Calculated properties

According to DFT-PBEsol, AsBGaSb [R3m, No. 160] has a volume of 19.5 A^3/atom.